Calculated properties

Crystal; Space group; Theory; Color coordinate L*; a* value; b*; C* (CIELAB color)
Ti-V-Ni compound Ti2VNi9; #123; r2SCAN; 85; 1; -2; 2
La4RhIrTe2 (lanthanum rhodium iridium telluride); #10; r2SCAN+rVV10; 69; 2; -7; 7
Sc2Ir6P (scandium iridium phosphide); #225; r2SCAN; 82; -3; 5; 6
Y2Pt3GaSi4 (yttrium platinum gallium silicide); #115; r2SCAN; 73; 3; -2; 4
Hf4NO; #14; r2SCAN; 72; 0.00; 2; 2
Fe3Sb; Fm-3m; r2SCAN; 78; 10; 3; 10
CaNi2Ga2; P4/nmm; r2SCAN; 83; -1; 8; 8
Mg-Pd-Sn compound Mg4Pd5Sn4; #160; r2SCAN; 87; -6; 55; 56